Calculated properties

According to PET-OMAD-S (machine-learned potential), Ta2NbP3 in P-6m2 has a lowest zone-centre optic mode frequency (negative when imaginary) of 120.9 1/cm.

According to r2SCAN, GaAlPSb in Pmm2 (-1% biaxial strain in the (010) plane) has an average volume per atom of 24.1 Å3/atom.